Calculated properties

We ran LDA on a Br dopant on a S site (BrS) (site 4 of 4) in Pb6S4SeTe in Cm (site fraction 1/12) (remark: doubtful: it includes the strain energy of another functional's geometry) and found that its substitution energy is -0.34 eV.

We ran r²SCAN on a Hf dopant on a La site (HfLa) in La2Pd4GaAl3 in C222 (site fraction 1/6) and found that its substitution energy is 1.77 eV.

We ran r2SCAN-L on a Hf dopant on a La site (HfLa) in LaAg2Al3 in P6/mmm (site fraction 1/9) (remark: doubtful: it includes the strain energy of another functional's geometry) and found that its substitution energy is 2.29 eV.

We ran r²SCAN on an As dopant on a Se site (AsSe) (site 4 of 8) in Cd4HgZn3Se8 in P3m1 (site fraction 1/24) and found that its substitution energy is 2.18 eV.